compound, system, method, me* [mₑ]
β-Li3Sb, -1.6% biaxial strain in the (001) plane, MS2, 0.36